Calculated properties

crystal	case	method	remark	core-level Ga 2p3/2 binding-energy shift (relative to the substrate's own line) [eV]
pristine am-InGaZnO4 surface	surface Ga atom (bonded to 4 O, and to F of the adsorbate; 2.2 Å below the adsorbate-free surface's top heavy atom) beside intact adsorbed SiF4, coverage 0.86 per nm²	HSE06 ΔSCF on r2SCAN+rVV10 geometries	its lab check passed, but had no case like this; one small patch, and a learned potential made the glass	0.85